DFT results

Formula	Space group	Case	Functional	Result
tetragonal ZrSiO<sub>4</sub> (zirconium silicate)	I4<sub>1</sub>/amd, no. 141	F replacing O adjacent to a Si vacancy defect (FO–VSi), charge -3	r²SCAN	net Bader charge of one zirconium atom located 4.0 Å from the centre of the defect 2.68 e; net Bader charge of one oxygen atom located 4.6 Å from the centre of the defect -1.52 e
monoclinic zirconium dioxide	-	Ta replacing Zr adjacent to a H interstitial defect (Ta<sub>Zr</sub>–H<sub>i</sub>), charge 0, atom: Zr with 7 O at 2.05 to 2.31 Å and 1 H at 2.34 Å, 2.3 Å from the defect	r²SCAN	ground-state q<sub>Bader</sub>(Zr) 2.65 e; change in Zr Bader charge relative to the perfect crystal -0.01 e